Computed values

(001) Au$_2$Cu surface in No. 62, 8.3 Å film
functional: r²SCAN
remark: doubtful
E$_{vac}$ − E$_F$: 4.64 eV

(10$\bar{1}$0) CdS$_2$SeZn$_2$ surface in No. 186, 10.3 Å film
functional: HSEsol
remark: doubtful: it includes the strain energy of another functional's geometry
surface energy: 0.39 J/m2

Al$_7$Ta in No. 225
functional: r2SCAN+SOC
mean density of states in a window of roughly ±0.4 eV centred on E$_F$: 0.579 states/eV per atom

CaPd$_3$S$_4$ in No. 223, P$_{S}$ defect, 1 in 16
functional: rev-vdW-DF2
remark: doubtful: the moment doesn't fit the electron count, so bands are partly filled on this k-mesh
net μ$_{spin}$ per cell: 0.777 μB
max. atomic spin moment m$_s$: 0.209 μB

MgZrRhZn in F-43m, Sn substituting for Mg, 1 in 8
functional: HSE06
mean density of states in a window of roughly ±0.4 eV centred on E$_F$: 0.473 states/eV per atom

(11$\bar{2}$0) CF$_2$N$_2$Sr$_2$ surface in No. 164, 8.0 Å film
functional: HSE06
valence band maximum below the vacuum level: 4.77 eV

molybdenum mononitride (MoN) in No. 156
functional: SG4
mean density of states in a window of roughly ±0.4 eV centred on E$_F$: 0.562 states/eV per atom

(11$\bar{2}$0) CaO$_6$PdSe surface in No. 149, 7.5 Å film
functional: HSE06
computed band gap: 1.91 eV

(0001) Rh$_3$Ru surface in No. 194, 4.3 Å film
functional: HSE06
computed band gap: 0.00 eV

AsFSrZn, slab cut parallel to the (100) plane, about 8 Å thick, with Sb for the outermost As
functional: AM05
valence band maximum below the vacuum level: 3.00 eV

NbWMo3 in I4mm
functional: PET-OMat-S (machine-learned potential)
remark: without LO-TO splitting
highest phonon wavenumber at q = 0 (without LO–TO splitting): 249 cm^-1

SnV in No. 191
functional: SCAN+rVV10
remark: doubtful: the average over energy may be far from the value at the Fermi level itself, and can even change the other way
mean density of states in a window of roughly ±0.2 eV centred on E$_F$: 0.743 states/eV per atom

CsO2Cl in Cmcm, (100) surface, 6.5 Å film
functional: PET-OMat-S (machine-learned potential)
surface energy: 0.16 J/m2

(11$\bar{2}$0) Al$_2$C surface in No. 164, 6.2 Å film
functional: r²SCAN
computed band gap: 0.00 eV

lutetium trifluoride (LuF$_3$) in No. 221, Lu$_{i}$ (q = 0) defect, 32-atom cell, Lu-rich
functional: r2SCAN+D3(BJ)-ATM
remark: doubtful: it includes the strain energy of another functional's geometry
E$_{form}$: 4.00 eV

LuNiGa2 in Cmcm
functional: MVS
mean density of states in a window of roughly ±0.4 eV centred on E$_F$: 0.344 states/eV per atom

In$_3$Ir$_2$ in No. 164
functional: r2SCAN+SOC
mean density of states in a window of roughly ±0.2 eV centred on E$_F$: 0.588 states/eV per atom

(11$\bar{2}$0) C$_2$HfN$_2$Ti$_3$ surface in No. 160, 7.7 Å film
functional: optB86b-vdW
remark: doubtful: it includes the strain energy of another functional's geometry
surface energy: 3.44 J/m2

(100) AlIn$_2$Zr surface in No. 139, 10.3 Å film
functional: SCAN+rVV10
computed band gap: 0.00 eV

AgCaInMgSe$_4$ in No. 82
functional: r²SCAN
K$_0$: 45 GPa

GeS$_2$Sc$_3$ in No. 164, Ta$_{Sc}$ defect (next to 6 S), 8.33% Ta
functional: r2SCAN+SOC
mean density of states in a window of roughly ±0.4 eV centred on E$_F$: 0.387 states/eV per atom

CuGaMg$_2$S$_4$ in No. 121, Pt$_{Cu}$ defect, 1 in 5
functional: HISS
computed HOMO-LUMO gap: 2.331 eV
net μ$_{spin}$ per cell: 1 μB
max. atomic spin moment m$_s$: 0.614 μB

In3SnBi in P21/m
functional: GGA-PBEsol
unit-cell edge length a: 4.867 Å
b: 4.975 Å
lattice constant c: 11.45 Å
ρ$_{calc}$: 8.223 g/cm^3
nearest-neighbor distance averaged over all atoms: 3.192 Å
angle β between the conventional lattice vectors a and c: 101.7 degrees

Ge6Si5C in Pm, Bi substituting for Ge (site 2 of 6), 1 in 12
functional: r²SCAN
mean density of states in a window of roughly ±0.4 eV centred on E$_F$: 0.123 states/eV per atom